Computed values

CeCu2BiO2Se2 [P4mm]
functional: DFT (r2SCAN)
density of states within about 0.2 eV of the Fermi level: 0.702 states/eV per atom
spin polarisation near the Fermi level: 96.88 %
largest spin moment on one atom: 0.928 μB